formula	space group	method	result
V2Ru3Ir3	P-6m2	DFT (PBEsol)	calculated band gap 0.00 eV
monoclinic InGa3P2Bi2	Pm	DFT (r2SCAN)	mean distance between the bismuth site and the 4 closest atoms 2.761 angstrom